DFT results

compound	space group	case	theory	remark	net magnetic moment μ [μB/atom]
Mg₂TiAu₃ (101)	P4/mmm, #123	t_film = 12.1 Å	TM	-	0.17
Fe₈N	-	film, in (101) orientation,, about 8 Å thick, with cobalt in place of the outermost iron	optPBE-vdW	-	1.95
Ti6Bi2N	-	(0001) film, about 14 Å thick (on the ordered crystal's own axes), with As for the outermost Bi	BEEF-vdW	-	0.27
MnRhP (001)	Pnma, #62	t_film = 10.5 Å	DFT (PBEsol)	-	1.07
ErIr2Si2	I4/mmm	-	HSE06 hybrid DFT	-	0.60
Ba₂VS₄	I4/mmm, #139	-	DFT (PBEsol)	-	0.11
Fe4Pd3Pt2	Imm2	-	HSE06 hybrid DFT	doubtful: the cells may differ in a second way, such as a distortion that only some of them made, so their differences needn't come from the stated change	1.65
MnCoFe₆Pt₂Ni₆	Cm, #8	-	HSE06 hybrid DFT	-	1.89
Ba₂CoN₂	-	film, in (001) orientation,, ca. 13 Å thick, in the ordered crystal's own setting, outermost N sites occupied by P	DFT-LDA	-	0.29
CoPt₂ (001)	I4₁/amd, #141	t_film = 22.9 Å	DFT (PBEsol)	-	0.86
Cr₂MnZnF₈ (100)	C2/m, #12	t_film = 10.2 Å	HSE06 hybrid DFT	not the ground state	1.08
GdPdTl	P-62m	(10-10) surface, 6.7 Å film	HSE06 hybrid DFT	-	2.61
IrNi₃ (110)	P4/mmm, #123	t_film = 5.5 Å	HSE06 hybrid DFT	doubtful: the cells may be in different spin or electronic states, so their differences needn't come from the stated change	1.00
Co₃Ni₃Cu (10-10)	P6₃/m, #176	t_film = 11.3 Å	mBEEF	-	1.13
Fe₂Co₂PtNi (10-10)	P-3m1, #164	t_film = 14.0 Å	WC	-	1.65
double perovskite Ca₂NiWO₆ (010)	-	t_film = 11.0 Å	r2SCAN meta-GGA	-	0.20
CrAl	-	(110) film, about 11 Å thick, with In for the outermost Al	DFT (PBEsol)	doubtful	0.21
Eu₂H₃Br (11-20)	P-3m1, #164	t_film = 7.9 Å	DFT (PBEsol)	-	2.33
FePdNi₄ (100)	C2/m, #12	t_film = 3.8 Å	HSE06 hybrid DFT	-	1.25
manganese tetraboride	-	film, in (010) orientation,, about 11 Å thick, with carbon in place of the outermost boron	HSE06 hybrid DFT	doubtful	0.29
TaCrFe₂Ir₁₂	Pmm2, #25	-	BEEF-vdW	not the ground state	0.48
Pd₂PtNi₅	Cmmm, #65	-	mBEEF	-	0.65
FePd₂Cu (100)	I4/mmm, #139	t_film = 5.8 Å	PBEsol+SOC	-	0.97
IrCoPtAl (110)	P4mm, #99	t_film = 5.9 Å	HSE06 hybrid DFT	-	0.67
Cu₂Ge₃O₈	C2/m, #12	-	PBEsol+U	not the ground state	0.15
CrFe3Sb4	P-3m1	-	DFT (PBEsol)	-	0.65
K₂NaCrH₆ (110)	Fm-3m, #225	t_film = 11.4 Å	AM05	-	0.30
FeCo₄Ni₄	I4/mmm, #139	-	PBEsol+SOC	-	1.29
Co₂Pt	-	film, in (001) orientation,, film thickness ~11 Å	WC	-	1.36
CrIr (101)	P4/mmm, #123	t_film = 6.4 Å	r2SCAN meta-GGA	-	1.40
KPrS₂	R-3m, #166	-	MS0	-	0.50
Cs₂RbFeF₆	Fm-3m, #225	-	DFT-LDA	-	0.50